Computed values

* wurtzite GaN [P63mc], Mn on Ga's site next to interstitial F, charge -1, spin 2, about Cs symmetry, nucleus: Mn with 1 F at 1.82 Å and 4 N at 1.95 to 2.08 Å, part of the defect and with the most spin: HSE06 (remark: not checked against measurements) nuclear quadrupole coupling constant of ⁵⁵Mn 24.7 MHz, η 0.16